ZnTe, point defect Al_Zn, charge state +1 | HSE06 (partly with r2SCAN force constants) + T-matrix (remark: not checked against measurements; the defect's scattering is probably a little low; a charged defect's resonance can depend on the cell's size) | lowest resonant phonon-scattering frequency, sharp or broad, from the scattering phase shifts 2.4 THz
Mo3Si (Pm-3n), Cr3Si-type structure, in tension along [100], other stresses relaxed | r2SCAN | E (small strain) 426 GPa
2H-WSe2, O_Se-Cl_Se, 2H polytype, at the measured lattice, charge 0, Cs symmetry, atom: the defect's Cl, with 3 W and 1 O as neighbours | r2SCAN | Einstein wavenumber ν̃_E in the stiffest direction with the remaining atoms held fixed 278 cm^-1 | Einstein-oscillator wavenumber ν̃_E for one atom vibrating along its second-stiffest axis in an otherwise rigid lattice 242 cm^-1 | ν̃_E (softest axis, all other atoms fixed) 152 cm^-1
monoclinic HfO2 (P21/c), Mg_Hf-F_O, charge 0, spin 1/2, on the O site with 3 Hf at a mean 2.08 Å, about C1 symmetry, nucleus: Mg with 1 F at 2.07 Å and 6 O at 2.13 to 2.40 Å, part of the defect, 2.17 Å from the atom with the most spin | HSE06 (remark: this charge is never the stable one; the isotropic part lacks core polarization) | ²⁵Mg isotropic hyperfine coupling constant 2.11 MHz | axial component b of the ²⁵Mg hyperfine tensor (A_∥ = A_iso + 2b) -0.27 MHz
monoclinic ZrO2 (P21/c), N_O-C_O, charge 0, spin 1/2, on the O site with 4 Zr at a mean 2.21 Å and the O site with 3 Zr at a mean 2.09 Å, about C1 symmetry, nucleus: Zr with 6 O at 2.07 to 2.31 Å and 1 C at 2.41 Å, 3.69 Å from the atom with the most spin | PBEsol on HSE06 geometries (remark: this charge is never the stable one; the isotropic part is numerically unsure by about 3 MHz; the isotropic part lacks core polarization) | ⁹¹Zr isotropic hyperfine coupling constant -4.10 MHz
4H-SiC, substitutional vanadium impurity at the silicon site neighboring a substitutional phosphorus impurity at the silicon site, minimum-energy configuration at every charge state | HSE06 (remark: the pair may not be bound; not checked against measurements) | lowest principal value of the force dipole tensor at defect charge q = +2, Fermi level at the top of the valence band (positive when it dilates the crystal) -9.5 eV | intermediate principal value of the elastic dipole tensor (positive = expansive) for charge state +2, Fermi level at the VBM 2.1 eV | largest principal value of the elastic dipole tensor in charge state +2 with the Fermi level at the VBM (positive for lattice expansion) 4.9 eV
clean Co(0001) single-crystal surface, ordered monolayer of the phosphonic acid C10H6F17O3P (R-PO(OH)2 → RPO3H* + ½ H2, R = 1H,1H,2H,2H-perfluorodecyl), 2.72 molecules/nm², 1 per cell | optB88-vdW on rev-vdW-DF2 geometries (remark: not checked against measurements) | average reaction energy per adsorbate (uncoated surface and gas as reference, negative = favourable) -2.40 eV
OH_ads → H_ads + O_ads on O-precovered Ir(211), with 9.1 × 10^14 O atoms/cm² already on the surface, 1.09 nm² surface supercell | RPBE//rev-vdW-DF2 (remark: the layer has a lower arrangement that the search missed; the layer rearranges into a higher form than its reference, and a lower one may exist; the search may have missed a lower arrangement of the layer) | change in apparent activation energy relative to the clean surface, both measured from the gas phase 1.32 eV
bare In0.5Ga0.5As(110), surface In atom (bonded to 3 As, and to O of the adsorbate; 0.5 Å below the adsorbate-free surface's top heavy atom) beside intact adsorbed O2, coverage 0.69 per nm² | HSE06 ΔSCF on r2SCAN+rVV10 geometries (remark: its lab check passed, but had no case like this; the alloy is an ordered stand-in; a bond of the surface opens) | In 3d5/2 BE shift from the substrate signal 0.28 eV
amorphous InGaZnO4 (a-InGaZnO4), O atom (bonded to 2 In and 1 Ga; to 3 In and 1 Ga without the defect; 3.57 Å from the defect) at interstitial H (charge +1; as a hydroxyl; nearest metals Ga at 2.3 Å, In at 2.5 Å, Zn at 2.5 Å, In at 2.8 Å and In at 3.4 Å) | r2SCAN (remark: not checked against measurements; a learned potential made the glass; includes a lasting rearrangement of the glass; without the cell's charged background, about 0.2 eV higher per unit of positive charge; with the core hole its sign may differ) | initial-state ΔBE(O 1s) vs. the O mean in the defect-free film -0.24 eV | initial-state O 1s core-level binding energy shift relative to the same atom in the defect-free structure -0.58 eV
HfZrO4 (Pc), Y_Hf-W_Hf, ordered alloy, ground-state structure in each charge state | r2SCAN (remark: its two charges lie on unlike sites or axes; not checked against measurements) | transition level ε(0/-1) measured from the VBM 2.99 eV | d(E_T − E_V)/dp, 0/-1 level 13 meV/GPa | pressure coefficient of E_C − ε(0/-1) 0 meV/GPa
the reaction SiH2Cl2* → SiHCl2* + H* on Ni/Si-terminated NiSi(111) precovered with 1.9 Me-amd per nm², 1.54 nm² cell, Me-amd: N,N'-dimethylacetamidinate | harmonic transition-state theory on r2SCAN+rVV10//rev-vdW-DF2 (remark: the same calculation in rev-vdW-DF2 missed its lab check on clean surfaces' barriers; the layer rearranges into a higher form than its reference, and a lower one may exist; the barrier may be too high, as the path starts above the reactants' lowest state; the search may have missed a lower arrangement of the layer; the saddle is mainly another motion than the bond's breaking) | log10 of the reverse rate coefficient in s⁻¹ per surface site at 300 °C, for unit coverages of the reacting species -2.3